Calculated properties

According to DFT-PBEsol, a neutral magnesium vacancy (V$_{\mathrm{Mg}}$) (next to 10 Mg and 2 Sn) in Mg$_{14}$NiSn (P-6m2, #187) (periodic cell with 32 atoms) has an average displacement of first-nearest-neighbor atoms away from the defect site of -0.038 Å and a largest displacement of a host atom of 0.131 Å.
At the DFT (LDA) level, a (100) film of TaRu2Ge (about 8 Å thick (on the ordered crystal's own axes), with Fe for the outermost Ru) shows a net magnetic moment μ of 0.35 Bohr magnetons per atom.
According to SevenNet-l3i5 (machine-learned potential), a neutral Al vacancy (site 2 of 4) in TiAl7 (C2/m) (32-atom cell, Al-rich) has an E$_{form}$ of 0.53 eV.
At the hybrid DFT (HSE06) level, Li$_2$InGaSe$_4$ (I-4, #82) shows a calculated largest energy gap near the Fermi level of 2.850 eV and a calculated E$_{LUMO}$ − E$_{HOMO}$ of 2.850 eV.